{"compound": "Sc6RuGa2", "space_group": "P-62m", "method": "PBEsol+DMFT", "theoretical band gap [eV]": 0.00}
{"compound": "V₇W₂Mo₂", "space_group": "C2/m", "system": "(100) facet, 10.8 Å thick", "method": "PBEsol", "near-Fermi-level density of states (DOS, window half-width ≈ 0.2 eV) [states/eV per atom]": 1.141}
{"compound": "La₁₃Zn₂", "space_group": "P1̄", "method": "PBEsol", "near-Fermi-level density of states (DOS, window half-width ≈ 0.4 eV) [states/eV per atom]": 1.368}
{"compound": "Mg₂Ni₃B", "space_group": "R3̄m", "system": "neutral boron on the nickel site (BNi), supercell of 24 atoms", "method": "AM05", "near-Fermi-level density of states (DOS, window half-width ≈ 0.4 eV) [states/eV per atom]": 0.416}
{"compound": "Sr₂CuF₈", "space_group": "C2/m", "method": "PBEsol", "net magnetization [μB per atom]": 0.09}
{"compound": "La7In", "space_group": "Fm-3m", "system": "neutral In vacancy, 32-atom cell, La-rich", "method": "PBEsol", "remark": "doubtful", "defect formation energy [eV]": 1.01}
{"compound": "Mo₆CoRh", "space_group": "Pm3̄", "method": "LDA", "net magnetization [μB per atom]": 0.14}
{"compound": "ordered MnCo₄Al₁.₅In₁.₅", "space_group": "Pm", "method": "HSE06", "remark": "doubtful: it includes the strain energy of another functional's geometry", "ΔH_f [eV atom⁻¹]": -0.13}
{"compound": "Mg3Cd2HgTe6", "space_group": "Cm", "system": "neutral Te vacancy (site 3 of 6), 36-atom cell, from the pure elements", "method": "r2SCAN", "defect formation energy [eV]": 2.08}
{"compound": "ordered Zn₀.₆Cd₀.₂Hg₀.₂Se₀.₂Te₀.₈", "space_group": "Pm", "method": "BEEF-vdW", "remark": "doubtful: it includes the strain energy of another functional's geometry", "ΔH_f [eV atom⁻¹]": -0.35}
{"compound": "YPo", "space_group": "Fm3̄m", "system": "(001) facet, 6.2 Å thick", "method": "PBEsol", "E_vac − E_F [eV]": 3.43}
{"compound": "YNiGe₂", "space_group": "Cmcm", "method": "LDA", "remark": "doubtful: it includes the strain energy of another functional's geometry", "ΔH_f [eV atom⁻¹]": -0.73}
{"compound": "TiPd₅Cu₂", "space_group": "I4/mmm", "method": "PET-MAD-S 1.6 (machine-learned potential)", "average volume per atom [Å^3/atom]": 14.1}
{"compound": "MoNi₂Si₃", "space_group": "R3m", "method": "r2SCAN", "lattice parameter along the a axis [Å]": 3.744, "c lattice constant [Å]": 20.20}
{"compound": "NbPt₆Ni₂", "system": "(100)-oriented film, approximately 11 Å thick, indexed in the unit cell of the ordered structure", "method": "optB88-vdW", "E_vac − E_F [eV]": 5.02}
{"compound": "Mg₄Al₂Ta₂SeN₇", "space_group": "P1", "system": "dopants far apart", "method": "HSE06", "remark": "doubtful: it includes the strain energy of another functional's geometry", "binding energy E_b of the defect pair (negative for attraction) [eV]": -0.755}
{"compound": "Ti2ZnN", "space_group": "P63/mmc", "system": "Sb substituting for Zn, 1 in 8", "method": "rev-vdW-DF2", "remark": "doubtful: it includes the strain energy of another functional's geometry", "ΔE_sub [eV]": -1.17}
{"compound": "NiAs-type NbS", "system": "(112̄0) facet, 4.9 Å thick", "method": "PBEsol", "E_surf [J m⁻²]": 1.39}
{"compound": "CsScTl₂Cl₆", "space_group": "R3", "method": "HSE06", "theoretical largest E_g near the Fermi energy [eV]": 4.696, "theoretical HOMO-LUMO gap [eV]": 4.696}
{"compound": "In5As3S3", "space_group": "Pm", "system": "neutral In vacancy (next to 3 As and 1 S), 33-atom cell", "method": "r2SCAN", "mean outward displacement of first-shell atoms from the defect site [Å]": -0.567, "largest displacement of a host atom [Å]": 1.346}
{"compound": "MgNiN", "space_group": "P4/mmm", "method": "r2SCAN", "longitudinal wave speed c_L in a polycrystal [km/s]": 7.098, "aggregate shear-wave velocity V_S [km/s]": 3.977, "Debye temperature (elastic) [K]": 584.4}
{"compound": "Sc₃BC₃", "space_group": "P4/mmm", "method": "r2SCAN", "average volume per atom [Å^3/atom]": 12.3}
{"compound": "Cu₂SnSSe₂", "space_group": "Cmc2₁", "system": "(110) facet, 5.9 Å thick", "method": "HSE06", "theoretical band gap [eV]": 1.29}
{"compound": "Mg₂Au₄AgAl", "space_group": "R3̄m", "method": "PBEsol", "ΔH_f [eV atom⁻¹]": -0.45}
{"compound": "HfZrCSi", "space_group": "P4/mmm", "system": "(110) surface, 5.0 Å film", "method": "MS-B86bl", "remark": "doubtful: it includes the strain energy of another functional's geometry", "E_surf [J m⁻²]": 0.93}
{"compound": "ordered W₁.₅Mo₁.₅Al", "space_group": "R32", "system": "neutral vacant molybdenum site (VMo), 32-atom host supercell, chemical potentials taken from the elemental phases", "method": "r2SCAN", "defect formation energy [eV]": 3.76}
{"compound": "Sc₃HfAl₈", "space_group": "R3m", "system": "yttrium-on-scandium substitution (YSc) (next to 12 Al, 1 Hf and 3 Sc), substituted fraction x = 1/12", "method": "r2SCAN", "near-Fermi-level density of states (DOS, window half-width ≈ 0.4 eV) [states/eV per atom]": 0.450}
{"compound": "Sr4Mg3Al", "space_group": "P4/mmm", "system": "(110) surface, 8.6 Å film", "method": "HSE06", "remark": "doubtful", "near-Fermi-level density of states (DOS, window half-width ≈ 0.2 eV) [states/eV per atom]": 0.851}
{"compound": "Cs₂Zn₂STe₂", "space_group": "C2/m", "system": "(110) facet, 8.2 Å thick", "method": "HSEsol", "theoretical E_g^dir [eV]": 2.972}
{"compound": "Hf₂TiSe₃Te₃", "space_group": "P3m1", "system": "arsenic-on-tellurium substitution (AsTe) (site 3 of 3), substituted fraction x = 1/12", "method": "r2SCAN+D3(BJ)", "lattice parameter along the a axis [Å]": 3.780, "c lattice constant [Å]": 19.40, "mean dopant-site bond length (CN = 3) [Å]": 2.510, "change in average atomic volume [%]": -0.764}
{"compound": "Hf₃MoRu₂", "space_group": "P4/mmm", "system": "(110) facet, 11.4 Å thick", "method": "HSE06", "theoretical band gap [eV]": 0.00}
{"compound": "KHI2", "space_group": "I4/mcm", "system": "(100) surface, 11.8 Å film", "method": "vdW-DF3-opt1", "theoretical band gap [eV]": 3.84}